Crystal & Symmetry & System & Theory & Remark & Result \\
\hline
cesium tribromide & R$\bar{3}$m & (11$\bar{2}$0)-oriented surface, 12.8 Å thick & r²SCAN & - & VBM depth below vacuum 6.51 eV \\
Mg$_{4}$Pt$_{2}$PdAg & R$\bar{3}$m & (11$\bar{2}$0)-oriented surface, 4.5 Å thick & r²SCAN & doubtful & density of states within about 0.2 eV of the Fermi energy 0.355 states/eV per atom \\
K2SrSnCl6 & R3 & Ba substituting for K (site 2 of 2), 1 in 6 & DFT-LDA & - & net spin magnetization integrated over the cell 1 μ_B; maximum site-projected spin moment 0.348 μ_B \\
Mg$_{4}$Te$_{3}$S & Cm & - & HSE & - & average distance between Te and its 4 nearest neighbours 2.774 angstrom; average distance between S and its 4 nearest neighbours 2.531 angstrom \\
V$_{3}$WC$_{4}$ & Fmm2 & - & GGA-PBEsol & - & cell volume per atom 9.4 Å3/atom \\
Hf8MoW3Pb4 & I4/mmm & - & PET-OMat-S (machine-learned potential) & doubtful: it relaxed to a cell whose proportions differ from the given one's by over 8% & cell volume per atom 21.1 Å3/atom \\
L12 TiCo3 & Pm-3m & - & PBEsol+DMFT & doubtful: differences from other cells or methods may come from unequal k-meshes, smearings or other settings & largest instantaneous d-shell moment m$_{inst}$ 1.458 μ_B \\
Zr4Au4AlGa3 & P-43m & - & rMS-RPBEl & - & calculated E$_{g}$ 0.69 eV \\
2H-VS2 & P63/mmc & Ta substituting for V, 1 in 8 & rev-vdW-DF2 & - & density of states within about 0.4 eV of the Fermi energy 0.536 states/eV per atom; spin polarisation near the Fermi level -16.10 %; net spin magnetization integrated over the cell 5.917 μ_B; maximum site-projected spin moment 0.752 μ_B \\
Al$_{3}$NPAs & P1 & - & r²SCAN & - & cell parameter a 3.635 angstrom; lattice parameter b 5.982 angstrom; cell length c 9.714 angstrom \\
W$_{3}$Mo$_{2}$S$_{5}$Se$_{5}$ & Cm & free-standing 2D crystal, 2 ML & r2SCAN+D3(BJ) & - & m$_{e}$* 0.42 m_0 \\
W$_{2}$Fe$_{3}$Si & P6$_{3}$/mmc & (10$\bar{1}$0)-oriented surface, 4.1 Å thick & r²SCAN & doubtful & work function Φ 4.64 eV \\
Ba$_{4}$Sn$_{3}$O$_{10}$ & I4/mmm & Bi at the Sn position ($\mathrm{Bi_{Sn}}$) (site 1 of 2), site fraction 1/6 & DFT-LDA & doubtful & net spin magnetization integrated over the cell 0.375 μ_B; maximum site-projected spin moment 0.070 μ_B \\
Rb$_{2}$HOCl & P2$_{1}$/m & (010)-oriented surface, 8.8 Å thick & sX-LDA & - & calculated E$_{g}$ 4.44 eV \\
MnAsSe & P2$_{1}$/c & (001)-oriented surface, 5.3 Å thick & DFT-LDA & - & net magnetic moment μ 0.52 μB/atom \\
Ca2NiWO6 & P21/c & (010) surface, 8.3 Å film & r²SCAN & - & VBM depth below vacuum 5.42 eV \\
GaAl$_{3}$Sb$_{4}$ & P3m1 & neutral antisite Sb on the Ga sublattice ($\mathrm{Sb_{Ga}}$), 32-atom supercell, referenced to the pure elements & HSE & doubtful: it includes the strain energy of another functional's geometry & E$_{f}$ 1.88 eV \\
Hf$_{5}$CN$_{4}$ & I4/mmm & - & PET-OMAD-S (machine-learned potential) & - & lowest zone-center optical phonon frequency (negative if imaginary) 86.90 cm-1 \\
Hf$_{3}$ZrCl$_{8}$ & Cm & - & MACE-MPA-0+D3(BJ) (machine-learned potential) & doubtful: it relaxed to a cell whose proportions differ from the given one's by over 8% & bulk modulus B 41 GPa \\
CuInBrI3 & P1 & Ga substituting for In, 1 in 5 & DFT-LDA & doubtful: it includes the strain energy of another functional's geometry & substitutional energy -0.10 eV \\
RbLi2BrCl2 & Immm, No. 71 & - & GGA-PBEsol & - & cell volume per atom 23.8 Å3/atom \\
MgTiCuIn & - & (110) film, about 11 Å thick & HSEsol & - & density of states within about 0.2 eV of the Fermi energy 0.689 states/eV per atom \\
Ga$_{3}$AlSe$_{2}$S$_{2}$ & P3m1 & neutral Al-site vacancy ($\mathrm{V_{Al}}$), supercell of 32 atoms & DFT-LDA & doubtful: the moment doesn't fit the electron count, so bands are partly filled on this k-mesh & net spin magnetization integrated over the cell 0.601 μ_B; maximum site-projected spin moment 0.061 μ_B \\
InAlSe$_{2}$ & I4/mcm & P at the Se position ($\mathrm{P_{Se}}$), site fraction 1/16 & GGA-PBEsol & - & substitutional energy 1.43 eV \\
NbMoWSSe$_{5}$ & Cm & - & SCAN+rVV10 & doubtful: it includes the strain energy of another functional's geometry & mixing energy relative to NbMo$_{2}$SSe$_{5}$ and NbW$_{2}$SSe$_{5}$ in the Cm structure -1.264 meV/atom \\
Ir$_{3}$Rh$_{2}$ & I4/mmm & Cu at the Rh position ($\mathrm{Cu_{Rh}}$), site fraction 1/10 & MACE-MPA-0 (machine-learned potential) & - & substitutional energy 0.53 eV \\
RuZn$_{4}$ & I4/m & (110)-oriented surface, 17.7 Å thick & GGA-PBEsol & - & density of states within about 0.2 eV of the Fermi energy 0.380 states/eV per atom \\
Nb2WSiGe & Pmc21 & - & vdW-DF3-opt1 & - & cell volume per atom 15.6 Å3/atom \\
PtTeSe4 & P-1 & sheet, 1 layer & PET-OMat-S+D3(BJ) (machine-learned potential) & - & cleaving energy 0.47 J m⁻² \\
Hf3ZrTiN5 & R3m & B substituting for N (site 2 of 5), 1 in 20 & GGA-PBEsol & - & substitutional energy 2.37 eV \\
TaW$_{2}$Mo$_{4}$ & I4mm & - & r²SCAN & - & cell volume per atom 16.0 Å3/atom \\
Sr$_{2}$Pt$_{4}$Ga$_{3}$Sb & P$\bar{4}$m2 & neutral antisite Sb on the Ga sublattice ($\mathrm{Sb_{Ga}}$) (5-fold site), supercell of 30 atoms & r2SCAN+rVV10 & - & density of states within about 0.4 eV of the Fermi energy 0.391 states/eV per atom \\